Compound & Symmetry & Case & Theory & Remark & Result & observed \\
\hline
triclinic Hf2Pt3Se5Te5 & P1 & neutral Va_Te (site 2 of 5), 30-atom supercell & HSE06+D3(BJ) & - & electronic density of states near the Fermi level (within about 0.4 eV) 0.072 states/eV per atom & - \\
rhombohedral Cu4Al3 & R-3 & - & DFT (r2SCAN) & - & electronic density of states near the Fermi level (within about 0.4 eV) 0.174 states/eV per atom & - \\
orthorhombic K2UO4 & Cmmm & - & DFT (PBEsol) & - & theoretical width of the largest electronic gap close to E_F 2.044 eV; theoretical HOMO-LUMO gap 2.044 eV & - \\
tetragonal Ag2CuSnSe4 & I-4 & - & r2SCAN+rVV10 & - & electronic density of states near the Fermi level (within about 0.4 eV) 0.543 states/eV per atom & - \\
tetragonal MgSc2Al9 & P4/mmm & - & BEEF-vdW & - & electronic density of states near the Fermi level (within about 0.4 eV) 0.382 states/eV per atom & - \\
orthorhombic Cu2ZnSiSe4 & - & Bi_Si, sublattice concentration 1/4 & DFT (PBEsol) & - & substitution energy 1.49 eV & - \\
monoclinic TiMo8 & C2/m & - & PET-OMat-S (machine-learned potential) & - & volume per atom 15.8 Å³/atom & - \\
monoclinic RhCo4Pt3 & C2/m & - & GAM & - & electronic density of states near the Fermi level (within about 0.2 eV) 0.938 states/eV per atom; spin polarization near the Fermi level -59.35 %; largest single-site spin moment (m_max) 2.026 Bohr magnetons & - \\
PdNi2Ge4 & R-3m & Pt substituting for Ni, 1 in 8 & DFT (r2SCAN) & - & a-axis length 3.833 Å; unit cell dimension c 25.58 Å; average bond length at the dopant site (8 nearest neighbors) 2.566 Å; volumetric strain based on volume per atom 2.026 % & - \\
Pd & - & - & PBEsol+DMFT & - & theoretical electronic band gap 0.00 eV & band gap 0 eV (a metal, no gap) \\
trigonal SrFeO6I & P312 & - & AM05+U & not the ground state & largest single-site spin moment (m_max) 4.272 Bohr magnetons & - \\
CoPtNiSi6 & P3m1 & neutral Pt vacancy, 36-atom cell, from the pure elements & DFT (r2SCAN) & doubtful & E_form 3.24 eV & - \\
La3Cu & Pnma & (100) surface, 3.5 Å film & HISS & - & electronic density of states near the Fermi level (within about 0.2 eV) 1.443 states/eV per atom & - \\
HfZr3Ni4Ga2Sb2 & C2 & - & hybrid DFT (HSE06) & - & average distance between Zr and its 10 nearest neighbours 2.829 Å; average distance between Hf and its 10 nearest neighbours 2.822 Å & - \\
(100) orthorhombic AgSn5 surface & Cmmm & film 10.0 angstroms in thickness & DFT (r2SCAN) & - & avg. NN distance r_NN 2.960 Å; extent of the slab's atomic coordinates along the surface normal 8.259 Å; minimum interatomic distance 2.878 Å & - \\
orthorhombic In3AlN4 & Pmm2 & neutral Va_N (next to 4 In), 32-atom supercell & WC & - & theoretical width of the largest electronic gap close to E_F 1.492 eV; theoretical HOMO-LUMO gap 0.000 eV & - \\
tetragonal Hf4AlP & I422 & Nb_Hf, sublattice concentration 1/16 & r2SCAN+SOC & - & electronic density of states near the Fermi level (within about 0.4 eV) 0.416 states/eV per atom & - \\
(100) tetragonal WPtAu surface & P4/nmm & film 5.5 angstroms in thickness & DFT (r2SCAN) & - & electronic density of states near the Fermi level (within about 0.2 eV) 0.600 states/eV per atom & - \\
tetragonal TaMo4 & I4/mmm & Mn_Mo (8-fold site), sublattice concentration 1/20 & DFT (PBEsol) & - & electronic density of states near the Fermi level (within about 0.4 eV) 0.586 states/eV per atom; spin polarization near the Fermi level 13.28 %; total spin moment per cell 0.967 Bohr magnetons; largest single-site spin moment (m_max) 1.456 Bohr magnetons & - \\
(010) monoclinic GaAl3P2Sb2 surface & Cm & film 8.2 angstroms in thickness & HISS & - & E_vac − E_CBM 4.00 eV & - \\
monoclinic SrZn2F6 & C2/m & - & DFT (PBEsol) & - & formation energy from the elements -2.83 eV atom⁻¹ & - \\
orthorhombic CaMg2Ti2O7 & Imm2 & neutral Ti_i, 24-site supercell, all Δμ = 0 relative to the elemental phases & DFT (PBEsol) & - & E_form 0.96 eV & - \\
(110) half-Heusler YbPdBi surface & - & film 7.0 angstroms in thickness & DFT (r2SCAN) & - & avg. NN distance r_NN 2.826 Å; extent of the slab's atomic coordinates along the surface normal 4.913 Å; minimum interatomic distance 2.747 Å & - \\
cubic Ti2NbSn & Fm-3m & In_Sn, sublattice concentration 1/8 & DFT (PBEsol) & - & substitution energy 0.67 eV & - \\
tetragonal Mg4Rh5Zn & P4/mmm & neutral Va_Zn, 40-atom supercell & HISS & - & electronic density of states near the Fermi level (within about 0.4 eV) 0.378 states/eV per atom & - \\
hexagonal Ta2WVS8 & P-6m2 & - & HISS & - & largest single-site spin moment (m_max) 1.208 Bohr magnetons & - \\
(010) monoclinic SrPt2InSb surface & P2_1/m & film 9.0 angstroms in thickness & HSE12s+SOC & doubtful: it includes the strain energy of another functional's geometry & specific surface energy 0.81 J/m^2 & - \\
tetragonal YB4 & P4/mbm & Br_B (site 2 of 3), 3.12% Br substitution & MS-PBEl & - & electronic density of states near the Fermi level (within about 0.4 eV) 0.154 states/eV per atom & - \\
tetragonal CaLaYAg & P4mm & - & SevenNet-l3i5 (machine-learned potential) & - & volume per atom 31.3 Å³/atom & - \\
tetragonal Sr2Au4AlSn3 & P-4m2 & neutral Va_Au (site 2 of 3), 30-site supercell, all Δμ = 0 relative to the elemental phases & DFT (PBEsol) & - & E_form 0.96 eV & - \\
orthorhombic BeZn2S3 & Imm2 & - & MGGAC & - & directionally averaged hole effective mass (harmonic mean) 0.535 m0 & - \\
(101) tetragonal BaY2O2 surface & I4/mmm & film 7.7 angstroms in thickness & r2SCAN+rVV10 & - & electronic density of states near the Fermi level (within about 0.2 eV) 0.493 states/eV per atom & - \\